Calculated properties

| Compound | Space group | System | Theory | Remark | Result |
|---|---|---|---|---|---|
| W | Im-3m | interstitial Br, under 1 bar of Br2, if no compound forms | r2SCAN meta-GGA | not checked against measurements; the small cell strains the interstitial, raising its energy | log₁₀ solubility of Br (Br/host atomic ratio) at 100 °C -159.5; log₁₀ solubility of Br (Br/host atomic ratio) at 400 °C -90.3; log₁₀ solubility of Br (Br/host atomic ratio) at 800 °C -58.1 |
| H-elimination step cyclo[CCCH₂CH₂CCCH₂CH]* → cyclo[CCCH₂CHCCCHCH₂]* + H* on an Rh(211) slab | - | - | optB88-vdW//rev-vdW-DF2 | not checked against measurements | Δ_rE for separately adsorbed species -0.02 eV |
| the gas-phase dissociation Mo(EtCp)H2 → Mo(EtCp)H + H | - | - | B2GP-PLYP-D3(BJ)//ωB97X-D3(BJ) | not checked against measurements; a ground state's spin is unsure | D_0 2.67 eV |
| OH-terminated amorphous Al₂O₃ (7.2 OH nm⁻²) | - | reaction HfCpCl3 → Hf(C5H5)Cl2* + Cl* (with one of the surface's OH pulled off it and onto the Hf in the product's settled form; HfCpCl3 = trichloro(cyclopentadienyl)hafnium), 1.11 nm² cell, gas at 10 Pa | transition-state theory on optB88-vdW//r2SCAN+rVV10 | r2SCAN+rVV10 missed its lab check on sticking probabilities; includes a surface proton's move; one patch of a glass that a learned potential made; other bonds change too; the saddle may be that of another motion; the slab has a lower form | base-10 logarithm of the unimolecular rate constant from the adsorbed state in s⁻¹ at 250 °C 2.5 |